{"formula": "tetragonal La4SnSe3", "sg": "I4/mmm", "case": "+0.8% uniaxial strain along [100]", "xc": "HISS", "calculated band gap [eV]": 0.00}
{"formula": "TlYS2", "sg": "R3m", "xc": "DFT (PBEsol)", "volume [A^3/atom]": 25.2}